A Zn atom (neighbours O at 1.97, 2.05, 2.12 and 2.15 Å; H at 1.70 Å; nearest metal Ga at 2.87 Å; 1.7 Å from the defect) at interstitial H (charge -1; as H on metal; nearest metals Zn at 1.7 Å, Ga at 1.9 Å, In at 3.0 Å, In at 3.3 Å and Zn at 3.4 Å) in InGaZnO₄ in the amorphous state was studied in LAK on r²SCAN geometries (remark: such values missed their lab check; a learned potential made the glass; usually not the lowest form at this charge), where its quadrupole coupling C_Q of ⁶⁷Zn equals -13.1 MHz and its field-gradient asymmetry η equals 0.69.